Calculated properties

Al2Pd3Zn3 [P-62m] / DFT-r2SCAN / nearest-neighbour Pd–Al distance: 2.57 angstrom / nearest-neighbour Pd–Zn distance: 2.69 angstrom
HfMg3Pt12 [P4/mmm] / DFT-r2SCAN / nearest-neighbour Mg–Pt distance: 2.76 angstrom / Pt–Pt nearest-neighbor distance: 2.78 angstrom / nearest-neighbour Hf–Pt distance: 2.79 angstrom
K2S2O6 [P321] / DFT-r2SCAN / nearest-neighbour S–O distance: 1.46 angstrom / nearest-neighbour K–O distance: 2.74 angstrom
Ni4Pd4Rh [I4/mmm] / DFT-r2SCAN / nearest-neighbour Ni–Pd distance: 2.60 angstrom / nearest-neighbour Rh–Pd distance: 2.60 angstrom
Mg2PdSc [Cmcm] / DFT-r2SCAN / nearest-neighbour Mg–Pd distance: 2.74 angstrom / nearest-neighbour Sc–Pd distance: 2.77 angstrom
GaLa2Si2 [C2/m] / DFT-r2SCAN / Si–Si nearest-neighbor distance: 2.34 angstrom / nearest-neighbour Ga–Si distance: 2.41 angstrom / nearest-neighbour La–Si distance: 3.13 angstrom
Al2S5SeZn3 [R3] / DFT-r2SCAN / nearest-neighbour Al–S distance: 2.26 angstrom / nearest-neighbour Zn–S distance: 2.34 angstrom / nearest-neighbour Zn–Se distance: 2.37 angstrom
AlCe5 [P6/mmm] / DFT-r2SCAN / Ce–Ce nearest-neighbor distance: 2.93 angstrom / nearest-neighbour Ce–Al distance: 3.32 angstrom
Ir2La4Ru [C2/m] / DFT-r2SCAN / nearest-neighbour La–Ru distance: 2.84 angstrom / Ir–Ir nearest-neighbor distance: 2.89 angstrom
O3Rb2Zn2 [C2/m] / DFT-r2SCAN / nearest-neighbour Zn–O distance: 1.90 angstrom / nearest-neighbour Rb–O distance: 2.75 angstrom
Ba2Pd6AgB [R-3m] / DFT-r2SCAN / nearest-neighbour Pd–B distance: 2.10 angstrom / nearest-neighbour Pd–Ag distance: 2.76 angstrom / nearest-neighbour Ba–Pd distance: 3.17 angstrom
Y3NTe3 [Pnma] / r²SCAN+rVV10 / nearest-neighbour Y–N distance: 2.18 angstrom / nearest-neighbour Y–Te distance: 3.01 angstrom
La3NiPt2 [Pnma] / DFT-r2SCAN / nearest-neighbour Ni–Pt distance: 2.58 angstrom / nearest-neighbour La–Ni distance: 2.93 angstrom / nearest-neighbour La–Pt distance: 3.03 angstrom
Ba2Cu3Zn [Fmmm] / DFT-r2SCAN / Cu–Cu nearest-neighbor distance: 2.51 angstrom / nearest-neighbour Cu–Zn distance: 2.56 angstrom / nearest-neighbour Ba–Cu distance: 3.37 angstrom
C24H16Br4Cu2FeN8 [P-1] / r²SCAN+rVV10 / nearest-neighbour C–H distance: 1.08 angstrom / nearest-neighbour C–N distance: 1.17 angstrom / C–C nearest-neighbor distance: 1.38 angstrom / nearest-neighbour Cu–C distance: 1.87 angstrom / nearest-neighbour C–Br distance: 1.90 angstrom / nearest-neighbour Fe–N distance: 1.90 angstrom
La6P3S2Se [C2/m] / r²SCAN+rVV10 / nearest-neighbour La–P distance: 2.94 angstrom / nearest-neighbour La–S distance: 3.01 angstrom / nearest-neighbour La–Se distance: 3.06 angstrom
P5Sr [P2_1/m] / DFT-r2SCAN / P–P nearest-neighbor distance: 2.13 angstrom / nearest-neighbour Sr–P distance: 3.05 angstrom
NiSr2Zn2 [C2/m] / DFT-r2SCAN / nearest-neighbour Ni–Zn distance: 2.41 angstrom / nearest-neighbour Sr–Zn distance: 3.13 angstrom
As2La6P3Te [C2/m] / r²SCAN+rVV10 / nearest-neighbour La–P distance: 2.96 angstrom / nearest-neighbour La–As distance: 3.09 angstrom / nearest-neighbour La–Te distance: 3.21 angstrom
K2O6SnTl2 [C2/m] / DFT-r2SCAN / nearest-neighbour Sn–O distance: 2.09 angstrom / nearest-neighbour Tl–O distance: 2.28 angstrom / nearest-neighbour K–O distance: 2.74 angstrom
C10H18N2O7Zn [P-1] / r²SCAN+rVV10 / nearest-neighbour H–O distance: 0.98 angstrom / nearest-neighbour N–H distance: 1.02 angstrom / nearest-neighbour H–C distance: 1.08 angstrom / nearest-neighbour C–O distance: 1.25 angstrom / C–C nearest-neighbor distance: 1.38 angstrom / nearest-neighbour Zn–O distance: 1.99 angstrom
AgMgZr4 [P4/mmm] / DFT-r2SCAN / nearest-neighbour Zr–Ag distance: 3.03 angstrom / Zr–Zr nearest-neighbor distance: 3.13 angstrom / Mg–Mg nearest-neighbor distance: 3.17 angstrom
Br6Cd2Sr [C2/m] / r²SCAN+rVV10 / nearest-neighbour Cd–Br distance: 2.54 angstrom / nearest-neighbour Sr–Br distance: 3.03 angstrom
CSe3Zr3 [P2_1/m] / DFT-r2SCAN / nearest-neighbour Zr–C distance: 2.30 angstrom / nearest-neighbour Zr–Se distance: 2.64 angstrom
CsHO7Si3 [P2_12_12_1] / DFT-r2SCAN / nearest-neighbour H–O distance: 1.06 angstrom / nearest-neighbour Si–O distance: 1.57 angstrom / nearest-neighbour Cs–O distance: 3.02 angstrom
Sc3Ti2Zn3 [Immm] / DFT-r2SCAN / nearest-neighbour Ti–Zn distance: 2.73 angstrom / nearest-neighbour Sc–Zn distance: 2.84 angstrom
AgCu2La [R-3m] / DFT-r2SCAN / nearest-neighbour Cu–Ag distance: 2.61 angstrom / nearest-neighbour La–Cu distance: 2.92 angstrom
FMnO4P [P-1] / r²SCAN+U / nearest-neighbour P–O distance: 1.53 angstrom / nearest-neighbour Mn–O distance: 1.85 angstrom / nearest-neighbour Mn–F distance: 1.88 angstrom
BaNpO6Tc [P312] / r²SCAN+U / nearest-neighbour Tc–O distance: 2.01 angstrom / nearest-neighbour Np–O distance: 2.08 angstrom / nearest-neighbour Ba–O distance: 2.69 angstrom
B4TiV [P6/mmm] / DFT-r2SCAN / B–B nearest-neighbor distance: 1.73 angstrom / nearest-neighbour V–B distance: 2.30 angstrom / nearest-neighbour Ti–B distance: 2.36 angstrom
In2Mg2S4Se [P-3m1] / r²SCAN+rVV10 / nearest-neighbour In–S distance: 2.38 angstrom / nearest-neighbour Mg–S distance: 2.57 angstrom / nearest-neighbour Mg–Se distance: 2.75 angstrom
CsK2AgCl4 [Cmcm] / r²SCAN+rVV10 / nearest-neighbour Ag–Cl distance: 2.56 angstrom / nearest-neighbour K–Cl distance: 3.04 angstrom / nearest-neighbour Cs–Cl distance: 3.47 angstrom